Simulation summary

DFT-r2SCAN gives Sr2HfTaO6 (space group I4/m) a density of states within about 0.2 eV of the Fermi level of 0.220 states/eV per atom.